Simulation summary

We ran HSE06 on monoclinic O6Si2Sn (C2/c) and found that its calculated least direct gap is 5.36 eV, its calculated band gap with spin-orbit coupling is 5.30 eV, its density is 4.10 g/cm³ and its energy above competing phases is 62 meV/atom.
When orthorhombic AgCsHfS3 (Cmcm) is calculated with HSE06, the net magnetic moment is 0.00 μB/atom.
We ran r2SCAN+rVV10 on orthorhombic CsSc3Te5 (Pnma) and found that its density is 5.07 g/cm³, its energy above competing phases is 7 meV/atom and its cohesive energy is 4.37 eV/atom.
When orthorhombic Mg2O3Zn (Immm) is calculated with HSE06, the net magnetic moment is 0.00 μB/atom.
When a (10-12)-oriented trigonal N3SmZr2 surface (P-3m1) is calculated with r2SCAN, the work function is 1.88 eV.
When trigonal Hf2O12Rb4SbScSn (P3m1) is calculated with PBEsol, the calculated least direct gap is 2.55 eV.
When tetragonal zinc metaborate (ZnB2O4) (I-4) is calculated with r2SCAN+rVV10, the net magnetic moment is 0.00 μB/atom.
When tetragonal La2O5SSeZr2 (I4mm) is calculated with HSE06, the calculated least direct gap is 2.99 eV and the calculated band gap with spin-orbit coupling is 2.86 eV.